Within r2SCAN, a dilute Sn solute in Fe5Co4 [I4/mmm] is found to have a Sn solution enthalpy of 1.11 eV, a ΔH_sol(Sn) at saturation of 1.11 eV and a volume change per Sn solute atom of 8.8 Å3.